crystal, system, method, remark, result
clean (110) facet of W, "NH3 adsorbed on a full inhibitor layer of aniline (bound by aniline → C6H6N* + ½ H2; 2.7 per nm²), 1.48 nm² supercell, gas pressure 10 Pa", transition-state theory on rev-vdW-DF2//r²SCAN+rVV10, r2SCAN+rVV10 missed its lab check on layers' densities and losses; includes a rearrangement of the surface, "common logarithm of the fraction of sites occupied by the intact molecule at equilibrium at 250 °C, disregarding reactions -10.1"
amorphous Al2O3 with 7.2 OH/nm², "bis(acetylacetonato)dioxomolybdenum adsorbed on a full inhibitor layer of bis(dimethylamino)dimethylsilane (bound by SiMe2(NMe2)2 + H* → SiC4H12N* + C2H7N; 1.8 per nm²), A = 1.11 nm² per cell", optB88-vdW//r²SCAN+rVV10, not checked against measurements; crowded by its periodic images; one patch of a glass that a learned potential made; the slab has a lower form, molecular ΔE_ads (negative for binding) -1.03 eV
bare amorphous HfO2, "reaction O-[C3H9Si]* + Hf(NMe2)4 → O-Hf(NMe2)3* + [C3H9Si]NMe2 (Hf(NMe2)4 = tetrakis(dimethylamido)hafnium) at a full inhibitor layer of (dimethylamino)trimethylsilane (bound by SiMe3(NMe2) → SiC3H9* + C2H6N*; 0.8 per nm²), 1.19 nm² cell", r²SCAN+rVV10, one patch of a glass that a learned potential made, "qB(reacting O, TS) from Bader charge analysis -1.45 e; qB(reacting Si, TS) from Bader charge analysis 2.97 e; qB(reacting Hf, TS) from Bader charge analysis 2.52 e; qB(reacting N, TS) from Bader charge analysis -1.40 e"
"amorphous MoO3 with 4.1 OH per nm² (a model of molybdenum's native oxide), carrying the product of MoOCl4 → MoOCl3* + Cl*", "reaction MoOCl3* + H2 → MoHCl3(OH)*, 1.46 nm² supercell, gas pressure 10 Pa", transition-state theory on r²SCAN+rVV10, "not checked against measurements; one patch of a glass that a learned potential made; the precursor's own reaction is doubtful; the product can fall back, so it assumes a further step that takes 1 s; with estimated vibrations", "log10 of the site-normalised net rate (s⁻¹) at 150 °C, parallel reactions not considered -25.3; log10 of the site-normalised net rate (s⁻¹) at 250 °C, parallel reactions not considered -22.7; log10 of the site-normalised net rate (s⁻¹) at 350 °C, parallel reactions not considered -20.9; log10 of the site-normalised net rate (s⁻¹) at 450 °C, parallel reactions not considered -19.7"
clean (111) facet of Cu, "dimethylbis(methylcyclopentadienyl)hafnium adsorbed on a full inhibitor layer of butanethiol (bound by BuSH → C4H9S* + ½ H2; 6.1 per nm²), less one molecule per cell,, A = 1.48 nm² per cell", r²SCAN+rVV10, -, minimum distance between hydrogen atoms of the molecule and hydrogen atoms of the inhibitors 2.23 Å; height of the precursor Hf atom above the topmost heavy atom of the undisturbed layer 2.3 Å; net Bader charge of the adsorbed molecule 0.01 e
clean (110) facet of Mo, "MoO2Cl2 adsorbed on a full inhibitor layer of tris(dimethylamino)(methyl)silane (bound by SiMe(NMe2)3 → SiC5H15N2* + C2H6N*; 1.3 per nm²), less one molecule per cell,, A = 1.54 nm² per cell", transition-state theory on r²SCAN+rVV10, not checked against measurements; with estimated vibrations, Arrhenius activation energy for molecular desorption (400 °C) 5.20 eV; base-10 logarithm of the Arrhenius A factor for non-dissociative desorption in s⁻¹ at 400 °C 18.2; log10 of the molecular desorption rate constant in s⁻¹ at 250 °C -32.0; log10 of the molecular desorption rate constant in s⁻¹ at 400 °C -20.8; log10 of the molecular desorption rate constant in s⁻¹ at 550 °C -13.7
pristine TiN(100), "reaction AlHMe2 → C2H6Al* + H* (by C-H scission, on the surface's metal atoms; AlHMe2 = hydridodimethylaluminium) at a full inhibitor layer of aniline (bound by aniline → C6H6N* + ½ H2; 4.5 per nm²), A = 1.78 nm² per cell", rev-vdW-DF2//r²SCAN+rVV10, not checked against measurements; other bonds change too, reaction energy from the separated reactants to the adsorbed products 0.97 eV
"hydroxylated wurtzite ZnO(0001), with 5.6 bridging OH per nm²", "reaction Ru(EtCp)2 → Ru(EtCp)* + EtCp* (Ru(EtCp)2 = bis(ethylcyclopentadienyl)ruthenium), 1.08 nm² cell, gas at 10 Pa", transition-state theory on HSE06-D3(BJ)//r²SCAN+rVV10, "r2SCAN+rVV10 missed its lab check on sticking probabilities; crowded by its periodic images; the polar slab has an unscreened field; the product can fall back, so it assumes a further step that takes 1 s; the saddle covers only part of the step", "log10 of the site-normalised net rate (s⁻¹) at 150 °C, parallel reactions not considered -7.5; log10 of the site-normalised net rate (s⁻¹) at 250 °C, parallel reactions not considered -6.5; log10 of the site-normalised net rate (s⁻¹) at 350 °C, parallel reactions not considered -7.4; log10 of the site-normalised net rate (s⁻¹) at 450 °C, parallel reactions not considered -8.3"
"H/Ru(0001) (θ = 1 ML, fcc hollows)", "MoOCl4 adsorbed, A = 1.01 nm² per cell", rev-vdW-DF2//r²SCAN+rVV10, not checked against measurements; crowded by its periodic images; the adsorbed molecule is an ion, molecular ΔE_ads (negative for binding) -0.78 eV
"methylated amorphous SiO2 (a model of SiOCH), with 2.8 Si-CH3 and 1.4 OH per nm², carrying the product of O-H* + Mo(NMe2)4 → O-Mo(NMe2)3* + HNMe2", "reaction Mo(NMe2)3* + H2 → MoH(NMe2)2* + HNMe2, 1.45 nm² supercell, gas pressure 10 Pa", transition-state theory on ωB97M-V//r²SCAN+rVV10, not checked against measurements; a bond of the adsorbed molecule is much longer than in the gas; a structure isn't fully relaxed; one patch of a glass that a learned potential made; the reference surface isn't in its lowest form; the reference surface relaxed to a lower form; the slab may have a lower form, "log10 of the site-normalised net rate (s⁻¹) at 150 °C, parallel reactions not considered -10.4; log10 of the site-normalised net rate (s⁻¹) at 250 °C, parallel reactions not considered -8.0; log10 of the site-normalised net rate (s⁻¹) at 350 °C, parallel reactions not considered -6.4; log10 of the site-normalised net rate (s⁻¹) at 450 °C, parallel reactions not considered -5.3"
"Si(100)-(2×1), with one H on each dimer atom", "reaction Si-H* + MoOCl4 → Si-Cl* + MoHOCl3, 1.18 nm² cell, gas at 10 Pa", transition-state theory on rev-vdW-DF2//r²SCAN+rVV10, this method missed its lab check on sticking probabilities; an electron probably moves on adsorption, "Arrhenius activation energy for reaction from the adsorbed state (250 °C) 0.79 eV; lg(k/s⁻¹) for the reaction starting from the adsorbed state, 250 °C 4.6"
amorphous TiO2 with 4.1 OH/nm², "reaction Mo(C6H6)2 → Mo(C6H6)* + C6H6, A = 1.46 nm² per cell", rev-vdW-DF2//r²SCAN+rVV10, not checked against measurements; a structure isn't fully relaxed; one patch of a glass that a learned potential made, ΔEr for non-interacting reactants going to non-interacting products 0.31 eV